{"compound": "hydrogen-covered (0001) surface of 4H-SiC", "system": "neutral N atom on Si's site, slab area 0.98 nm² per cell", "method": "r2SCAN+rVV10", "remark": "this method missed its lab check; the dopant has lost some of that site's bonds", "segregation energy from the fifth atomic layer to the top atomic layer, with that site's H gone to the gas as ½ H2 (negative if favourable) [eV]": -1.85}